First-principles data

At the rVV10 level, KLi2Bi (No. 59) shows a bulk elastic modulus of 16 GPa.
At the PET-OMAD-S (machine-learned potential) level, Sr4SnAs (Cmcm) shows a bulk elastic modulus of 27 GPa.
At the HSE06+D3(BJ) level, Sn2TeS6 (No. 162) shows a bulk elastic modulus of 40 GPa.
At the DFT (PBEsol) level, TlCuHfSe3 (Cmcm) shows a bulk elastic modulus of 44 GPa.